Simulation summary

compound  symmetry  functional  reflectivity (450 nm) [%]  reflectivity (550 nm) [%]  reflectivity (633 nm) [%]  reflectivity (650 nm) [%]
SrCoZn2Ga  P4/mmm  r2SCAN  50  51  52  51
TiZn₆Al  Cmmm  r2SCAN  60  62  64  64